crystal; system; theory; remark; largest change in Mg-C bond length on adsorption [Å]; largest change in C-C bond length on adsorption [Å]; largest change in C-H bond length on adsorption [Å]
MgCp2 + clean Mo(110) adsorption system; molecular adsorbate, areal density 0.89 nm⁻²; r2SCAN+rVV10; partly dissociated, with a bond stretched by over 18%; 2.513; 0.088; 0.079